DFT results

compound	case	functional	remark	highest filled level relative to the wurtzite phase's (aligned at the anions) [eV]	lowest empty level relative to the wurtzite phase's (aligned at the anions) [eV]
Zn/Ta co-doped rocksalt AlN with 8.33% Zn and 4.17% Ta on the cation sites	cell and ions relaxed to zero stress, single Al₄₂Zn₄Ta₂N₄₈ SQS cell	HSE06 on r2SCAN+rVV10 geometries	not checked against measurements	0.76	-0.60